gas-phase reaction Co(EtCp)2 → Co + [CH3][CH2][C]1[CH][CH][CH][CH]1[CH]1[CH][CH][CH][C]1[CH2][CH3] / r2SCAN-D4//PBE0-D3(BJ) (remark: not checked against measurements; a ground state's spin is unsure) / reaction enthalpy at 298 K 481.5 kJ/mol